First-principles data

amorphous In-Ga oxide (In:Ga = 1:1), O atom (bonded to 3 In and 1 Ga; 3.77 Å from the defect) at an O vacancy holding one H (charge +1; as H on metal; the missing O was bonded to 2 In and 2 Ga; nearest metals Ga at 1.6 Å, In at 2.2 Å, In at 2.3 Å, Ga at 2.6 Å and Ga at 3.6 Å) / HSE06 on r²SCAN geometries (remark: such values missed their lab check; a learned potential made the glass) / ¹⁷O quadrupole coupling constant (C_Q): -3.69 MHz
wurtzite aluminium nitride [P6_3mc], Ti dopant on an Al site, charge -1, spin 1, about C3v symmetry, nucleus: Ti with 4 N at 2.07 to 2.22 Å, part of the defect and with the most spin / DD-PBE0 on HSE06 geometries (remark: transition-metal guests' couplings missed their lab check; much of the isotropic part may be the PAW potential's error; the orbital term is left out, and may be large) / ⁴⁷Ti isotropic hyperfine coupling constant: 31.8 MHz
cadmium-doped wurtzite ZnS (8.33% of cation sites), stress-free, one quasi-random Zn44Cd4S48 cell / HSE06 hybrid DFT (remark: this method missed its lab check) / theoretical bandgap energy (counting any defect levels): 3.21 eV
orthorhombic antipolar HfO2 (space group No. 61, Pbca) containing barium on 3.12% and molybdenum on 3.12% of its cation sites, stress-free, one quasi-random Hf30BaMoO64 cell / r²SCAN+rVV10 / CN_eff(O): 3.3 / mean bond length around O: 2.124 angstrom
α-cristobalite SiO2(101) surface with a single-silanol density of 4.9 nm⁻², reaction Cr(CO)6 → Cr(CO)5* + CO (neutral ligand's displacement), 1.63 nm² cell / RPBE//r²SCAN+rVV10 (remark: not checked against measurements) / adsorption energy before reaction (negative if bound): 0.29 eV / reaction energy from separated reactants to separated products: 1.26 eV / reaction energy from separated reactants to separated products, best site found: 1.36 eV / reaction energy excluding product desorption (separated reactants to adsorbed products): 1.35 eV / desorption energy of the gaseous product: -0.09 eV
amorphous In-Ga-Zn-O (In:Ga:Zn = 1:3:2), Zn atom (bonded to 5 O; to 4 O without the defect; 2.34 Å from the defect) at interstitial H (charge -1; as a hydroxyl; nearest metals Zn at 2.3 Å, Zn at 2.4 Å, Ga at 2.6 Å, In at 2.6 Å and In at 3.0 Å) / HSE06 on r²SCAN geometries (remark: such values missed their lab check; a learned potential made the glass; metals trap two of the electrons, and in HSE06 such forms are almost never as stable as charge +1) / zinc-67 quadrupolar coupling C_Q: -16.7 MHz
amorphous indium-zinc oxide (5:1 In:Zn), In atom (bonded to 4 O; to 5 O without the defect; 2.82 Å from the defect) at an O vacancy (charge 0; the missing O was bonded to 3 In; nearest metals In at 2.3 Å, In at 2.3 Å, In at 2.4 Å, In at 2.8 Å and In at 3.2 Å) / LAK on r²SCAN geometries (remark: such values missed their lab check, which had only other elements; a learned potential made the glass) / C_Q(¹¹⁵In): 321 MHz
amorphous In-Ga-Zn-O (In:Ga:Zn = 3:1:2), Zn atom (bonded to 4 O and 1 H; to 4 O without the defect; 1.70 Å from the defect) at an O vacancy holding two H (charge 0; as two H on metals; the missing O was bonded to 2 In, 1 Ga and 1 Zn; nearest metals In at 2.0 Å, In at 2.2 Å, Ga at 2.3 Å, Zn at 2.8 Å and Ga at 3.3 Å) / LAK on r²SCAN geometries (remark: such values missed their lab check; a learned potential made the glass; includes a lasting rearrangement of the glass) / zinc-67 quadrupolar coupling C_Q: -13.4 MHz
a bilayer of α-In2Se3-type Al2Se3 (fourfold side down) on α-In2Se3-type Al2Se3 (fourfold side up) sliding from AcBbA BcCaB to AcBbA CaAbC stacking, sites lettered from the bottom, anions in capitals / optB86b-vdW (remark: not checked against measurements) / lattice constant set equal to that of the freestanding monolayer: 3.761 angstrom / change in electrostatic potential difference across the slab (vacuum above minus vacuum below): -8.4 mV / 2D switchable OOP polarization (half the absolute change in dipole moment per area): 0.037 pC/m / monolayer C11^2D: 99.7 N/m / monolayer C12^2D: 30.5 N/m
orthorhombic molybdenum hemicarbide (Mo2C) [Pbcn], bound S–vacancy pair, with the vacancy on the C site,, S next to 6 Mo / r2SCAN meta-GGA (remark: not checked against measurements; the lowest interstitial has a host atom off its site, which may take a high barrier to reach; in the undisturbed crystal it would dissolve less, bind to vacancies more strongly and perhaps move faster) / vacancy trapping energy of interstitial sulfur neglecting zero-point energy (positive when trapping is favorable): 2.04 eV / vacancy trapping energy of interstitial sulfur with zero-point correction (positive when trapping is favorable): 2.03 eV
vacant O site in amorphous In–Ga–Zn oxide (In:Ga:Zn = 4:1:1), 174-atom sample no. 5 / HSE06 (relaxed in HSE06) + transition-state theory with r²SCAN prefactors (remark: a learned potential made the glass; not checked against measurements; a lower path may be missing) / log10 of the diffusion pre-exponential factor D_0 in cm²/s, charge state +2, 100 to 400 °C: -0.7
a Ge vacancy near the interface of pseudomorphic Si on Si0.75Ge0.25(001), 7.5 Å into the Si0.75Ge0.25 from interface 1, at a site bonded to 2 Ge + 2 Si / TASK (remark: one site in one model; a nearby site is lower; a lower state of another sort isn't counted; includes a wider rearrangement of the stack; the same calculation in HSE06 missed its lab check) / Hubbard U of the defect level, U_eff, with q = -1 as the middle charge state: 0.20 eV
elementary step SiH2Cl2(ads) → SiHCl2(ads) + H(ads) on CO-precovered (5.7 nm⁻²) δ-Ni2Si(100) with Ni termination, indexed in the b < a < c setting, 1.05 nm² cell / harmonic transition-state theory on r²SCAN+rVV10//rev-vdW-DF2 (remark: the same calculation in rev-vdW-DF2 missed its lab check on clean surfaces' barriers; the layer rearranges into a higher form than its reference, and a lower one may exist) / log10 of the backward rate constant in site⁻¹ s⁻¹ at 300 °C and unit coverages: 12.5 / log10 of the reactive sticking coefficient at 300 °C, neglecting site blocking by the layer: 0.0
Ru(0001), with a quarter layer of O in hcp hollows (2×2), O atom (bonded to P, and to Ru of the surface) of intact adsorbed BuPO3H2, coverage 0.57 per nm² / r²SCAN on r²SCAN+rVV10 geometries / ground-state partial charge on O from Bader analysis: -1.44 e / final-state partial charge on O from Bader analysis, including the charge of the core hole: -0.85 e / Bader electrons gained by the adsorbate upon core-hole creation (overestimates the charge transfer): 0.30
unsaturated bond on a Ge atom bonded to three other Ge atoms, close to the interface of GeO2 on Ge(001), 0.9 Å into the Ge from interface 1, total charge 0, reaction: Ge-F + H2O → Ge-OH + HF / HISS (remark: one path at one site in one model; an end point may not be fully relaxed; not checked against measurements) / initial state (IS) energy with the noninteracting neutral passivated defect and H2O gas molecule as the reference: -0.13 eV / relative energy of the final state (zero = neutral passivated site alone + H2O gas): -0.01 eV
hydroxylated anatase TiO2(001), with 4.7 terminal OH per nm², surface O atom (bonded to Ti; accepting an H bond from O; 0.4 Å below the adsorbate-free surface's top heavy atom) beside reacted Ti(NMe2)4 (turned into C8H25N4Ti (with H from the slab, on O)), coverage 0.78 per nm² / r²SCAN on r²SCAN+rVV10 geometries (remark: the real surface's full reconstruction is left out; other products may be lower) / ground-state partial charge on O from Bader analysis: -1.06 e / final-state partial charge on O from Bader analysis, including the charge of the core hole: -0.67 e
amorphous In-Ga-Zn-O (In:Ga:Zn = 2:1:3), In atom (bonded to 5 O; 3.78 Å from the defect) at interstitial H (charge -1; as H on metal; nearest metals Ga at 1.6 Å, In at 2.1 Å, In at 2.9 Å, Zn at 3.4 Å and Ga at 3.7 Å) / r2SCAN meta-GGA (remark: not checked against measurements; a learned potential made the glass; usually not the lowest form at this charge; includes a lasting rearrangement of the glass; without the cell's charged background, about 0.2 eV higher per unit of positive charge; with the core hole its sign may differ) / initial-state In 1s binding energy relative to the average for indium in the defect-free film: 0.00 eV / initial-state ΔBE(In 1s) vs. the same atom without the defect: 0.18 eV
pristine Cu(111), surface Cu atom (bonded to 9 Cu, and to C of the adsorbate; 0.1 Å above the adsorbate-free surface's top heavy atom; one of 2 alike) beside intact adsorbed C2H2, coverage 1.14 per nm² / r²SCAN+rVV10 / shortest Cu-Cu bond distance: 2.52 angstrom / longest Cu–Cu bond: 2.56 angstrom / bond length between surface Cu and adsorbate C: 2.02 angstrom
Sb at the Mo Σ3 (111) symmetric tilt GB with [1-10] tilt axis (bcc), one solute atom per 0.69 nm² / RPBE (remark: only its sign in r2SCAN was checked against measurements) / ΔW_sep per solute atom (Rice-Wang), solute at the most stable site of either fracture surface, negative for embrittlement: -1.98 eV
loss of one I atom from adsorbed Hf(NH3)I to the Hf/N-terminated HfN(100) surface, leaving Hf(NH3)* and I* / harmonic transition-state theory on r²SCAN+rVV10//rev-vdW-DF2 (remark: the same calculation in rev-vdW-DF2 missed its lab check on barriers; a lower minimum than the products' lies just after the saddle) / log10 of the backward rate constant in site⁻¹ s⁻¹ at 300 °C and unit coverages: 13.1
Sn–O bond scission in Sn(OH)3-OSn(OH)3, a molecular model of SnO2, via acidic hydrolysis with H3O⁺ in water, 4 further explicit waters, etchant at 1 mol/L, hydrolysis / ωB97M-V/C-PCM//B3LYP-D4 (remark: this method missed its lab check; includes the metal's uptake of water; the metal may hold too few waters; forms with a further bridge, which can be much lower, were left out) / G(reactant complex) − G(separated reactants) at 25 °C: -111.9 kJ/mol / Gibbs energy of the transition state relative to the separated reactants (Sn-O breaks and 2 H transfers, 25 °C): -57.8 kJ/mol / ΔG_PC relative to isolated reactants (T = 25 °C): -102.1 kJ/mol
CdCl2/CdCl2 bilayer in AbC CbA registry with the top layer rotated in plane by 180°, sites lettered from the bottom, anions in capitals / HSE06-D3(BJ) on r²SCAN+rVV10 geometries (remark: not checked against measurements; sensitive to the layer spacing, which this method didn't relax) / stacking energy with respect to AbC AcB: 68.00 meV per unit cell
cubic magnesium cadmium telluride Mg3CdTe4 [P-43m], C dopant on a Mg site, an ordered alloy / G₀W₀@r²SCAN + r²SCAN+rVV10 relaxation energies (remark: spin-orbit coupling matters here, and is left out; a charge may not be stable; the host's gap may be too narrow; not converged with the cell's size; not checked against measurements) / (0/-1) thermodynamic transition level above the valence band edge: 2.69 eV / (-1/-2) thermodynamic transition level above the valence band edge: 2.69 eV
amorphous Si3N4 with 4.3 NH2 and 4.3 NH per nm², etch step (*N)2(*NH)Si(NH2) + HF(g) + NH3(g) → (*N)(*NH)SiF(NH2) + *NH + NH3(g) (HF breaking the Si-N back bond (to *N), with NH3 as the proton's relay), at the Si that starts bonded to N at 1.71, N at 1.71, N at 1.81 and N at 1.85 Å, whose 1.81 Å bond breaks, 1.16 nm² cell / r²SCAN+rVV10 (remark: not checked against measurements; its edge-sharing tetrahedra may be unusually reactive; one patch of a glass that a learned potential made; one site of one small amorphous model; the surface is metastable, as it has a lower form) / reaction energy from separated reactants to separated products: -0.05 eV / final-state energy relative to the separated reactants (products still adsorbed): -0.62 eV